{"formula": "CaLaAgSeS2", "sg": "Pnma", "xc": "r2SCAN with spin-orbit coupling", "inversion energy by r2SCAN (negative if inverted) [eV]": 1.99}
{"formula": "FeNiAs6", "sg": "C2/m", "xc": "r2SCAN with spin-orbit coupling", "inversion energy by r2SCAN (negative if inverted) [eV]": -0.40}